Formula  Space group  System  Theory  Result
B2 AlPd  -  sheared by +1.12% between the [110] and [001] axes  PBEsol  frequency of the lowest Γ-point optical mode (negative values denote imaginary frequencies) 230.5 cm⁻¹
tetragonal AgPd2Sc3  P4/mmm  -  r2SCAN  average DOS within approximately ±0.2 eV of the Fermi level 0.663 states/eV per atom